{"formula": "ligand redistribution IrCl(CO)3(g) + SiH2Cl2(g) → IrH(CO)3(g) + SiHCl3(g)", "xc": "ωB97M-V//ωB97X-D3(BJ)", "Eckart tunneling factor at the highest transition state (100 °C)": 1, "Eckart tunneling factor at the highest transition state (200 °C)": 1, "Eckart tunneling factor at the highest transition state (300 °C)": 1, "Eckart tunneling factor at the highest transition state (400 °C)": 1}
{"formula": "homogeneous gas-phase protolytic reaction between Si(CH3)(OCH3)3 and CH3OH producing Si(OCH3)4 and CH4", "xc": "ωB97M-V//ωB97X-D3(BJ)", "Eckart tunneling factor at the highest transition state (100 °C)": 3.4, "Eckart tunneling factor at the highest transition state (200 °C)": 2, "Eckart tunneling factor at the highest transition state (300 °C)": 1.6, "Eckart tunneling factor at the highest transition state (400 °C)": 1.4}
{"formula": "bimolecular gas-phase abstraction step CF3 + Ga(C2H5)3 → CHF3 + Ga(C2H4)(C2H5)2", "xc": "ωB97M-V//ωB97X-D3(BJ)", "Eckart tunneling factor at the highest transition state (100 °C)": 3.3, "Eckart tunneling factor at the highest transition state (200 °C)": 2.1, "Eckart tunneling factor at the highest transition state (300 °C)": 1.7, "Eckart tunneling factor at the highest transition state (400 °C)": 1.5}
{"formula": "gas-phase ligand transfer SiH[N(CH3)2]3 + SiH2Cl2 → SiCl[N(CH3)2]3 + SiH3Cl", "xc": "ωB97M-V//ωB97X-D3(BJ)", "Eckart tunneling factor at the highest transition state (100 °C)": 1, "Eckart tunneling factor at the highest transition state (200 °C)": 1, "Eckart tunneling factor at the highest transition state (300 °C)": 1, "Eckart tunneling factor at the highest transition state (400 °C)": 1}
{"formula": "vapor-phase oxidative addition (OA) step MoCl4 + H2S → MoH(SH)Cl4", "xc": "ωB97M-V//ωB97X-D3(BJ)", "Eckart tunneling factor at the highest transition state (100 °C, singlet path)": 1, "Eckart tunneling factor at the highest transition state (200 °C, singlet path)": 1, "Eckart tunneling factor at the highest transition state (300 °C, singlet path)": 1, "Eckart tunneling factor at the highest transition state (400 °C, singlet path)": 1}
{"formula": "the gas-phase reaction MoH2Cp2 + C6H5OH → MoH2(OC6H5)Cp + CpH", "case": "second reactant: a molecular model of a phenolic hydroxyl; surface modeled: an oxidised carbon mask, or a resist", "xc": "ωB97M-V//ωB97X-D3(BJ)", "Eckart tunneling factor at the highest transition state (100 °C)": 3.1, "Eckart tunneling factor at the highest transition state (200 °C)": 2, "Eckart tunneling factor at the highest transition state (300 °C)": 1.6, "Eckart tunneling factor at the highest transition state (400 °C)": 1.4}
{"formula": "the gas-phase protolysis RuHCl3 + H2 → RuH2Cl2 + HCl", "xc": "ωB97M-V//ωB97X-D3(BJ)", "Eckart tunneling factor at the highest transition state (100 °C, singlet path)": 1.1, "Eckart tunneling factor at the highest transition state (200 °C, singlet path)": 1.1, "Eckart tunneling factor at the highest transition state (300 °C, singlet path)": 1, "Eckart tunneling factor at the highest transition state (400 °C, singlet path)": 1}
{"formula": "gas-phase oxidative addition Ru(Me-amd)2(CO) + CH4 → RuH(Me-amd)2(CH3)(CO)", "case": "Me-amd: N,N'-dimethylacetamidinate", "xc": "ωB97M-V//ωB97X-D3(BJ)", "Eckart tunneling factor at the highest transition state (100 °C)": 1, "Eckart tunneling factor at the highest transition state (200 °C)": 1, "Eckart tunneling factor at the highest transition state (300 °C)": 1, "Eckart tunneling factor at the highest transition state (400 °C)": 1}
{"formula": "the gas-phase protolysis SiCl(CH3)2(OCH3) + CH3OH → SiCl(CH3)(OCH3)2 + CH4", "xc": "ωB97M-V//ωB97X-D3(BJ)", "Eckart tunneling factor at the highest transition state (100 °C)": 2.8, "Eckart tunneling factor at the highest transition state (200 °C)": 1.8, "Eckart tunneling factor at the highest transition state (300 °C)": 1.5, "Eckart tunneling factor at the highest transition state (400 °C)": 1.3}
{"formula": "gas-phase protolysis of the aluminum complex Al(CH3CH(CH3)O)(CH3)2 by CH3CH2OH to give Al(CH3CH2O)(CH3)2 + CH3CH(CH3)OH", "xc": "ωB97M-V//ωB97X-D3(BJ)", "Eckart tunneling factor at the highest transition state (100 °C)": 1, "Eckart tunneling factor at the highest transition state (200 °C)": 1, "Eckart tunneling factor at the highest transition state (300 °C)": 1, "Eckart tunneling factor at the highest transition state (400 °C)": 1}
{"formula": "gas-phase oxygen transfer Ir(EtCp)(CO) + N2O → IrO(EtCp)(CO) + N2", "xc": "ωB97M-V//ωB97X-D3(BJ)", "Eckart tunneling factor at the highest transition state (100 °C, singlet path)": 1, "Eckart tunneling factor at the highest transition state (200 °C, singlet path)": 1, "Eckart tunneling factor at the highest transition state (300 °C, singlet path)": 1, "Eckart tunneling factor at the highest transition state (400 °C, singlet path)": 1}
{"formula": "ligand-exchange reaction (cod)Ru(CH2CHCH2)2 + BH3 → (cod)RuH(CH2CHCH2) + BH2CH2CHCH2 in the gas phase", "case": "cod: 1,5-cyclooctadiene", "xc": "ωB97M-V//ωB97X-D3(BJ)", "Eckart tunneling factor at the highest transition state (100 °C)": 1, "Eckart tunneling factor at the highest transition state (200 °C)": 1, "Eckart tunneling factor at the highest transition state (300 °C)": 1, "Eckart tunneling factor at the highest transition state (400 °C)": 1}